First-principles data

Task: estimate the PET-OMAD-S (machine-learned potential) result for CuInCl4 (space group #82).
Answer: B0 5 GPa

Task: estimate the HSE result for NaIH6 (space group #166).
Answer: B0 10 GPa